At the MACE-MPA-0 (machine-learned potential) level, Ni₄Nb₂TaHfSi₈ (I4mm) shows a polycrystalline shear wave velocity of 3.641 km s⁻¹ and a Debye temperature from elastic wave velocities of 497.3 K.

According to PET-OMAD-S (machine-learned potential), BaMg₂Au intermetallic (Cmcm) has an E_f of -0.43 eV atom⁻¹.

At the HSE06 level, LaAuGaAl2 (Imm2) shows a computed band gap of 0.00 eV.

According to LDA, the (101) surface plane of Rb₂PoCl₆ (I4/m) (6.0 Å slab) has an IP of 7.04 eV.

According to BEEF-vdW, the (100) surface of Ti2RuCoSi2 (Pmn21) (5.7 Å film) has a WF of 4.66 eV.

According to PBEsol, the (100) surface of Hf2Co2Au (P4/mbm) (3.5 Å film) has a WF of 3.92 eV.

According to GAM, a 2D sheet of zirconium disulfide has an E_vac − E_CBM of 5.15 eV.

According to r²SCAN, the point defect Se_O (site 2 of 2) in potassium strontium niobium oxide (KSrNb₂O₆) (Cmmm) (substituted fraction x = 1/18) has a substitutional energy of 5.68 eV.